Calculated properties

the gas-phase dissociation SiF3(NHtBu) → SiF3 + NHtBu by r²SCAN-D4//ωB97X-D3(BJ) (remark: not checked against measurements) -> bond dissociation energy at 0 K 4.55 eV
NSi$_{2}$H$_{6}$ → SiH$_{3}$N + SiH$_{3}$ (gas phase), parent molecule: disilylaminyl radical by CCSD(T)//ωB97X-D3(BJ) (remark: not checked against measurements) -> bond dissociation energy at 0 K 4.01 eV
gas-phase dissociation IrMeF → IrMe + F by r²SCAN-D4//ωB97X-D3(BJ) (remark: not checked against measurements; a ground state's spin is unsure) -> bond dissociation energy at 0 K 4.22 eV
gas-phase dissociation MoO2(OMe)2 → MoO(OMe)2 + O by PBE0-D3(BJ)//ωB97X-D3(BJ) (remark: not checked against measurements; a ground state's spin is unsure) -> bond dissociation energy at 0 K 6.56 eV
gas-phase dissociation IrMe2 → IrMe + CH3 by ωB97M-V//ωB97X-D3(BJ) (remark: not checked against measurements) -> bond dissociation energy at 0 K 2.61 eV
MoH(CO)$_{3}$ → MoH(CO)$_{2}$ + CO (gas phase) by CCSD(T)//ωB97X-D3(BJ) (remark: not checked against measurements) -> bond dissociation energy at 0 K 1.39 eV
gas-phase dissociation BMe2(NH2) → BMe(NH2) + CH3 by PBE0-D3(BJ)//ωB97X-D3(BJ) (remark: not checked against measurements) -> bond dissociation energy at 0 K 4.30 eV
unimolecular decomposition of PH$_{2}$F(g) to PH$_{2}$(g) and F(g) by ωB97M-V//ωB97X-D3(BJ) (remark: not checked against measurements) -> bond dissociation energy at 0 K 4.79 eV